Computed values

Formula & Functional & Adsorption energy of the last O atoms [eV] & Mean O adsorption energy [eV] \\
\hline
O adsorbed on monolayer Ru on Pt(111) after exposure to 24 L of O2 at 350 K & BEEF-vdW (VASP, hop ceiling: 10) & -2.13 & -2.53 \\